{"formula": "F-decorated O vacancy near the interface of amorphous HfO2 on amorphous In2O3", "case": "within non-crystalline In2O3, 6.5 Å from interface no. 1", "xc": "r2SCAN", "remark": "one site in one model; a lower structure may be missing; not checked against measurements", "binding energy (positive if bound) relative to interstitial F 5.8 Å into the amorphous In2O3 (Fermi level at the VBM of amorphous In2O3) [eV]": 1.97}